[r²SCAN] Sn5Co6Y3 (space group Immm): E_form = -0.3 eV/atom
[r²SCAN] Pt2YSrAs2 (space group P6_3/mmc): intensity reflection coefficient at 450 nm = 29 %, intensity reflection coefficient at 550 nm = 42 %, intensity reflection coefficient at 633 nm = 46 %, intensity reflection coefficient at 650 nm = 47 %
[r²SCAN] MnTi3N (space group Cmcm): largest magnetic moment from the spin density integrated over an atomic sphere = 3.45 Bohr magnetons
[r²SCAN] Cu9Y2Ca (space group R-3m): atomic volume = 16 A^3/atom